Calculated properties

Rh2SrSe4 in P21/m was studied in DFT-r2SCAN, where its crystal density equals 5.98 g/cc, its decomposition energy (negative if stable) equals 59 meV atom⁻¹ and its E_coh per atom equals 4.24 eV/atom.